First-principles data

[r²SCAN+rVV10] RbZnRuBr6 (P312): electron effective mass for density of states calculations = 2.7 m_e, Nc at room temperature = 1.1e+20 cm^-3, energy distance to the next-lowest conduction band with the same spin orientation = 1.33 eV, separation between the spin-up and spin-down conduction band minima = 1.25 eV, valence-band hole effective mass = 6.3 m_e, density-of-states mass md* for holes = 5.3 m_e
[r²SCAN+rVV10] CsRbPbBr₄ (No. 107): electron effective mass for density of states calculations = 0.89 m_e, Nc at room temperature = 2.1e+19 cm^-3, energy difference between the first and second conduction bands = 0.00 eV, valence-band hole effective mass = 0.33 m_e, density-of-states mass md* for holes = 0.99 m_e, effective density of states in the valence band at room temperature = 2.5e+19 cm^-3
[r²SCAN+rVV10] NaSbTe₂ (No. 166): electron effective mass for density of states calculations = 0.23 m_e, Nc at room temperature = 2.7e+18 cm^-3, energy difference between the first and second conduction bands = 0.57 eV, valence-band hole effective mass = 0.63 m_e, density-of-states mass md* for holes = 4.8 m_e, effective density of states in the valence band at room temperature = 2.6e+20 cm^-3
[r²SCAN+U] Li₄PbFeO₆ (No. 5): electron effective mass for density of states calculations = 4.6 m_e, Nc at room temperature = 2.4e+20 cm^-3, energy distance to the next-lowest conduction band with the same spin orientation = 1.25 eV, valence-band hole effective mass = 4.0 m_e, density-of-states mass md* for holes = 4.4 m_e, effective density of states in the valence band at room temperature = 2.4e+20 cm^-3
[r²SCAN] CaSeO3 (P21): electron effective mass for density of states calculations = 6.6 m_e, Nc at room temperature = 4.2e+20 cm^-3, energy difference between the first and second conduction bands = 0.00 eV, valence-band hole effective mass = 4.3 m_e, density-of-states mass md* for holes = 3.4 m_e, effective density of states in the valence band at room temperature = 1.5e+20 cm^-3
[r²SCAN+rVV10] CH3Cl (Cmc21): electron effective mass for density of states calculations = 1.5 m_e, Nc at room temperature = 4.6e+19 cm^-3, energy difference between the first and second conduction bands = 0.91 eV, valence-band hole effective mass = 3.0 m_e, density-of-states mass md* for holes = 8.4 m_e, effective density of states in the valence band at room temperature = 6.1e+20 cm^-3
[r²SCAN+rVV10] RbNa₂PS₄ (No. 114): electron effective mass for density of states calculations = 0.71 m_e, Nc at room temperature = 1.5e+19 cm^-3, energy difference between the first and second conduction bands = 0.97 eV, valence-band hole effective mass = 2.7 m_e, density-of-states mass md* for holes = 3.3 m_e, effective density of states in the valence band at room temperature = 1.5e+20 cm^-3
[r²SCAN+U] TlU(PO4)2 (P-3m1): electron effective mass for density of states calculations = 7.3 m_e, Nc at room temperature = 5e+20 cm^-3, energy distance to the next-lowest conduction band with the same spin orientation = 0.07 eV, separation between the spin-up and spin-down conduction band minima = 0.24 eV, density-of-states mass md* for holes = 22 m_e, effective density of states in the valence band at room temperature = 2.7e+21 cm^-3